DFT results

With r2SCAN, we obtain for the (211) K2AgSbO4 surface (P4/mmm) a specific surface energy of 0.74 J m-2.

Calculations on the (100) tin(II) sulfide surface (P213) with r²SCAN+rVV10 yield a specific surface energy of 0.38 J m-2.

With r2SCAN, we obtain for the (221) surface of Ca4Ga6O12(O2) (Cmc21) a specific surface energy of 1.23 J m-2.

With r2SCAN, we obtain for the (01-12) Y5Hf3N8 surface (R-3m) a specific surface energy of 1.35 J m-2.

With r2SCAN, we obtain for the (101) surface of ZnGaAl2SiN5 (P21) a specific surface energy of 2.10 J m-2.

Calculations on the (100) Ba16TiOsW6O40 surface (Cm) with r2SCAN yield a specific surface energy of 0.63 J m-2.

Calculations on the (211) MnAl3As4 surface (P-43m) with r2SCAN yield a specific surface energy of 0.80 J m-2.

With r2SCAN, we obtain for the (001) Li8Th3ZrTe12 surface (P2) a specific surface energy of 0.23 J m-2.

With r2SCAN, we obtain for the (20-23) Zr2Mo3C5 surface (P-6m2) a specific surface energy of 2.73 J m-2.

With r2SCAN, we obtain for the (001) Na2Ba2YB3N6 surface (Fmmm) a specific surface energy of 0.88 J m-2.

With r2SCAN, we obtain for the (110) ErNi4P2 surface (P42/mnm) (no spin) a specific surface energy of 1.93 J m-2.

Calculations on the (212) surface of CuAl2SiO6 (P1) with r²SCAN+U yield a specific surface energy of 1.39 J m-2.

Calculations on the (001) Zr3Al surface (I4/mmm) with r2SCAN yield a specific surface energy of 1.65 J m-2.

With r2SCAN, we obtain for the (100) surface of SrPt3O6 (C2/m) a specific surface energy of 0.55 J m-2.

Calculations on the (001) Ba12Zn11PdZr2S28 surface (Fmm2) with r2SCAN yield a specific surface energy of 0.59 J m-2.

With r²SCAN+rVV10, we obtain for the (100) surface of GeTe (Pnma) a specific surface energy of 0.23 J m-2.